Calculated properties

CaMg₃GeN₄ [Cm], Co_Mg defect, at (0.34, 0, 0.54), Wyckoff 2a
functional: r²SCAN with HSE06 band edges
remark: further charges may be stable
zero-phonon energy for hole capture at a centre of charge 0: 1.20 eV
Franck-Condon shift dFC for capture of a hole by a center of charge 0: 0.87 eV
⟨ħω⟩ (h⁺ capture, initial q = 0): 42 meV
lower-bound estimate of the Huang–Rhys parameter S for hole trapping in charge state 0: 20.7
ΔEb (classical, nonradiative hole capture, q = 0): 0.03 eV